Ga7P5As2 in R3m
functional: HSE06
calculated bandgap energy: 1.96 eV

Zr3SSe5 in P3m1, at 1 GPa
functional: GW (G₀W₀@HSE06)
calculated bandgap energy: 1.13 eV

sodium strontium lanthanum selenide NaSr2LaSe4 in P2/m
functional: HSE06
calculated bandgap energy: 2.27 eV

Ge3SnSeTe3 in P4/mmm
functional: r2SCAN
calculated bandgap energy: 0.00 eV

Ca-Ga-Al compound CaGa3Al in I4mm, constrained to the BaGa3Al lattice
functional: r²SCAN+rVV10+SOC
calculated bandgap energy: 0.00 eV

Ca4N2ClI in P-6m2, -1% uniaxial deformation along [11-20]
functional: GW (G₀W₀@r²SCAN)
calculated bandgap energy: 3.79 eV

potassium barium thallium iodide KBa2TlI6 in R3
functional: r²SCAN+D4
calculated bandgap energy: 4.29 eV

sodium yttrium oxide (NaYO2) in P63/mmc, -1% uniaxial deformation along [11-20]
functional: DSH
calculated bandgap energy: 7.23 eV

cadmium diarsenide (CdAs2) in I4122
functional: HSE06
calculated bandgap energy: 0.92 eV
experiment: band gap 1.0 eV (approximate value, crystalline)

Sr-Zn-Al compound Sr2Zn2Al in Immm
functional: LDA
calculated bandgap energy: 0.00 eV

GaInBP3 in P63mc
functional: PBEsol
calculated bandgap energy: 0.00 eV

ordered Hf0.5Zr1.5Pd in P4mm, pressurized to 4 GPa
functional: r²SCAN+SOC
calculated bandgap energy: 0.00 eV

Rh2FeGa in P4/mmm
functional: HISS
calculated bandgap energy: 0.00 eV

Pd-Tl compound Pd2Tl3 in P-3m1, ε_biax = -2.4% in the (10-10) plane, all other strains zero
functional: HSE06
calculated bandgap energy: 0.00 eV

L10 PdMn, -0.5% (001) biaxial strain
functional: PBEsol
calculated bandgap energy: 0.00 eV

Ga5P2As2Sb in Imm2
functional: HSE06
calculated bandgap energy: 1.22 eV

Al2ScPd3 in P4/mmm
functional: WC
calculated bandgap energy: 0.00 eV

potassium sodium magnesium phosphide KNaMg2P2 in P4mm
functional: HSE06
calculated bandgap energy: 2.27 eV

Li2SiS3 in Cc
functional: DD-r²SCANH+SOC
calculated bandgap energy: 5.24 eV

tin silicide SnSi2 in I41/amd, +0.8% (110) biaxial strain
functional: PBEsol0
calculated bandgap energy: 1.17 eV

Ag3Tl2BiO6 in C2/m, -0.8% biaxial strain in the (100) plane
functional: mBJ
calculated bandgap energy: 1.81 eV

NiAs-type MgSe in P63/mmc
functional: HSE06
calculated bandgap energy: 3.35 eV
experiment: MgSe (zinc blende, F-43m): band gap 4.05 eV (300 K)

In2B3As4Sb in Cm
functional: HSE06
calculated bandgap energy: 0.41 eV

dititanium nitride (Ti2N) in P-3m1, +1.2% shear deformation between [11-20] and [1-100]
functional: HSE06
calculated bandgap energy: 0.00 eV

Ti-Ir-In compound TiIr2In in I4/mmm, constrained to the HfIr2In lattice
functional: r2SCAN
calculated bandgap energy: 0.00 eV

strontium calcium magnesium oxide SrCa2MgO4 in Cmmm
functional: HLE16
calculated bandgap energy: 4.58 eV

indium aluminum gallium phosphide InAl2GaP4 in Pmm2
functional: PBEsol+D3(BJ)
calculated bandgap energy: 1.38 eV

titanium platinum sulfide TiPtS4 in P-3m1
functional: rVV10
remark: doubtful: the gap is so narrow that the bands may be crossed or inverted
calculated bandgap energy: 0.05 eV

Y4Sn2N in I4/mmm, on the lattice of Y4Ge2N
functional: PBEsol
calculated bandgap energy: 0.00 eV

Al3NP2 in P-4m2, -1.5% uniaxial deformation along [001]
functional: PBEsol+D3
calculated bandgap energy: 0.44 eV

ordered PdIn0.5Ga0.5 in P4/mmm
functional: HISS
calculated bandgap energy: 0.00 eV

vanadium tantalum silicide VTaSi in P4/nmm, constrained to the HfTaSi lattice
functional: PBEsol
calculated bandgap energy: 0.00 eV